[r2SCAN+rVV10] tetragonal Lu3NbOs4 in P4/mmm: magnetic moment = 0.00 μB/atom
[DFT (PBEsol)] NaNiGa2Al4 in P4/mmm: magnetic moment = 0.00 μB/atom
[DFT (r2SCAN)] orthorhombic NaInSb3As in Pnma: magnetic moment = 0.00 μB/atom
[DFT (r2SCAN)] CaLa(O2)2F in P1: magnetic moment = 0.00 μB/atom